Simulation summary

DFT-PBEsol run on Hf2V2C3As (P63/mmc) finished: shear modulus = 154 GPa, Young's modulus = 377 GPa
DFT (r2SCAN) run on AgCu₆O₈ (Fm3̄m) finished: formation energy = -0.57 eV/atom